Simulation summary

Calculations on an inhibitor layer of acetylacetone (enol) (bound by Hacac + OH* → C5H7O2* + H2O) on hydroxylated ZrO2(-111) in the monoclinic phase, with 4.5 bridging OH/nm² (surface cell area 1.33 nm², 0.8 molecules nm⁻²) with r2SCAN+rVV10 yield a mean O-Zr bond length to the surface of 2.21 Å, a mean net Bader charge of the largest adsorbed fragment per molecule of -0.75 e and a change in the cell's dipole moment from the uninhibited surface (positive if its positive end points outward) of 0.37 e Å.